| Formula | Space group | System | Method | Remark | Surface formation energy [J m⁻²] |
|---|---|---|---|---|---|
| KTlHg2Te4 | I-42m | (103) surface | r2SCAN+rVV10 | perhaps lowered by a distortion | 0.18 |